compound; space group; system; theory; remark; ionisation energy [eV]
As2 F2 O1 Sr2 Ti2; I4/mmm; (100) surface, 8.0 Å film; DFT (LDA); -; 2.71
Rb2NaLaF6; I4/m; (100) surface, 12.7 Å film; HISS; -; 8.65
Se10 Sn2 Ti2 Zr1; -; isolated sheet; HSEsol; -; 6.21
Mo2 S1 Se1 Te2; -; isolated sheet; N12-SX; doubtful; 5.36
S3 Sb1 Y1; P2_1/m; (010) surface, 6.1 Å film; DFT-PBEsol; -; 5.56
F1 H2 K2 Rb1; I4/mmm; (100) surface, 7.9 Å film; DFT-PBEsol; -; 3.23
Mg2 Te3 Zn1; Cc; (010) surface, 13.4 Å film; MVS; -; 6.30
Hg2 Se1 Te3 Zn2; P3m1; (11-20) surface, 4.4 Å film; DFT (r2SCAN); -; 5.69
La1 Li2 Na1 P2; P-3m1; (11-20) surface, 10.7 Å film; BLYP+D3; -; 3.22
Br4 Cl2 Re1 Tl2; C2/m; (001) surface, 11.8 Å film; r2SCAN+rVV10; not the ground state; 6.06
rhombohedral BaBiO3; R-3; (10-10) surface, 7.1 Å film; AM05; -; 4.71
Mo2 S3 Te1; C2/m; isolated sheet, 2 layers; rVV10; -; 5.98
Hf3N4; R-3m; (11-20) surface, 6.8 Å film; DFT (r2SCAN); -; 3.94
Ag1 I4 Li2 Na1; I-42m; (100) surface, 6.6 Å film; DFT (r2SCAN); -; 6.03
Hf2 S3 Te1; Pm; isolated sheet, 2 layers; HISS+SOC; doubtful: this k-mesh is coarse for a metal; 5.48
Bi2 Cu1 Y1; P4/nmm; (100) surface, 4.5 Å film; hybrid DFT (HSE06); -; 4.28
CuB2C8N8; -; sheet; DFT (LDA); -; 9.15
Al2 Ga3 N3 P2; R3m; (11-20) surface, 6.8 Å film; r2SCAN+SOC; -; 5.30
Br3 Cs1 Zn1; C2/m; (001) surface, 17.4 Å film; DFT-PBEsol; -; 6.23
As2 S1 Te2; P-1; isolated sheet, 2 layers; HISS; -; 5.72
Cl6 Cs2 Mn1; Fm-3m; (110) surface, 7.2 Å film; DFT-PBEsol; -; 6.78
Lu2 O7 Zr2; C2/m; (110) surface, 10.9 Å film; hybrid DFT (HSE06); -; 7.54
Hg1 Po1 Se2; C2/m; isolated sheet, 2 layers; HSE06+D3; -; 5.24
monoclinic EuI2; -; (010) surface, 8.1 Å film; DFT (r2SCAN); -; 2.91